r²SCAN predicts that Na$_3$AlF$_6$ (trisodium hexafluoroaluminate) [R3, #146] has an electronic permittivity of 1.82, a lowest optical vibration at Γ of 101 cm⁻¹, a highest vibration at Γ, with the longitudinal shift of 674 cm⁻¹ and a mean frequency of the polar vibrations of 151 cm⁻¹.
HSE06 gives Cs2LiBiF6 [Fm-3m] an electronic permittivity of 2.44, a lowest optical vibration at Γ of -137 cm⁻¹ and a highest vibration at Γ, with the longitudinal shift of 432 cm⁻¹.
r²SCAN predicts that Sr$_3$CaSi$_2$S$_8$ [P1, #1] has an electronic permittivity of 4.39, a lowest optical vibration at Γ of 62 cm⁻¹, a highest vibration at Γ, with the longitudinal shift of 580 cm⁻¹ and a mean frequency of the polar vibrations of 88 cm⁻¹.
r²SCAN predicts that Na$_2$S (disodium sulfide) [P6$_3$mc, #186] has an electronic permittivity of 3.52.